Calculated properties

Task: estimate the r2SCAN+rVV10 result for an unsupported 6-cation-layer slab model of the rutile (P42/mnm) GeO2 (101) surface (2×1 supercell of 46 Å², on each face 2 O sites each replaced by 2 F) (remark: not checked against measurements).
Answer: average Bader charge on the cations of cation plane 1, counting inwards from the surface (mean of the two sides) 2.58 e, average Bader charge on the cations of cation plane 2, counting inwards from the surface (mean of the two sides) 2.59 e and average Bader charge on the cations of cation plane 3, counting inwards from the surface (mean of the two sides) 2.59 e

Task: estimate the r2SCAN+rVV10 result for a free-standing (100) slab of polar orthorhombic (Pca21) ZrO2 with 6 cation layers (polar c axis, 1 × (3 O → 2 N) per 26 Å² cell on each surface) (remark: not checked against measurements).
Answer: average Bader charge on the cations of cation plane 1, counting inwards from the surface (mean of the two sides) 2.47 e, average Bader charge on the cations of cation plane 2, counting inwards from the surface (mean of the two sides) 2.58 e and average Bader charge on the cations of cation plane 3, counting inwards from the surface (mean of the two sides) 2.68 e

Q: What does r2SCAN+rVV10 give for a free-standing (-111) film of 6 cation layers cut from monoclinic (P21/c) HfO2 (with 2 H2O taken up on each face per 44 Å² cell) (remark: not checked against measurements)?
A: The average Bader charge on the cations of cation plane 1, counting inwards from the surface (mean of the two sides) is 2.65 e, the average Bader charge on the cations of cation plane 2, counting inwards from the surface (mean of the two sides) is 2.66 e and the average Bader charge on the cations of cation plane 3, counting inwards from the surface (mean of the two sides) is 2.65 e.

Q: What does r2SCAN+rVV10 give for a free-standing (100) film of 8 cation layers cut from rock salt (Fm-3m) AlN (2×2 cell, with 2 H2O taken up on each face per 32 Å² cell) (remark: not checked against measurements; it may have no barrier to the lower form; only metastable)?
A: The average Bader charge on the cations of cation plane 1, counting inwards from the surface (mean of the two sides) is 2.44 e, the average Bader charge on the cations of cation plane 2, counting inwards from the surface (mean of the two sides) is 2.47 e, the average Bader charge on the cations of cation plane 3, counting inwards from the surface (mean of the two sides) is 2.47 e and the average Bader charge on the cations of cation plane 4, counting inwards from the surface (mean of the two sides) is 2.47 e.

Q: What does r2SCAN+rVV10 give for a free-standing (211) film of 5 cation layers cut from antipolar orthorhombic (Pbca) Hf0.5Zr0.5O2 (indexed on a 10.0 × 5.2 × 5.1 Å cell, Hf and Zr in alternate planes, with 3 HF taken up on each face per 90 Å² cell) (remark: not checked against measurements; sensitive to the arrangement of H)?
A: The mean Bader charge of the cations in cation layer 1 from the higher-vacuum-level face is 2.68 e, the mean Bader charge of the cations in cation layer 2 from the higher-vacuum-level face is 2.67 e, the mean Bader charge of the cations in cation layer 3 from the higher-vacuum-level face is 2.67 e, the mean Bader charge of the cations in cation layer 4 from the higher-vacuum-level face is 2.67 e and the mean Bader charge of the cations in cation layer 5 from the higher-vacuum-level face is 2.68 e.

Task: estimate the r2SCAN+rVV10 result for an unsupported (110) thin film of fluorite-structured CeO2 (Fm-3m) with 8 cation layers (under +2% biaxial strain, clean surfaces) (remark: not checked against measurements).
Answer: average Bader charge on the cations of cation plane 1, counting inwards from the surface (mean of the two sides) 2.31 e, average Bader charge on the cations of cation plane 2, counting inwards from the surface (mean of the two sides) 2.38 e, average Bader charge on the cations of cation plane 3, counting inwards from the surface (mean of the two sides) 2.39 e and average Bader charge on the cations of cation plane 4, counting inwards from the surface (mean of the two sides) 2.39 e